First-principles data

r2SCAN+rVV10 run on CsRb₂Cu₂Cl₆ [C2/m] finished: site moments (Cu) = 0.34 μB